Calculated properties

Formula; Space group; Functional; V/N [Å³ per atom]
tetragonal GeAs; I4mm; DFT-LDA; 20.1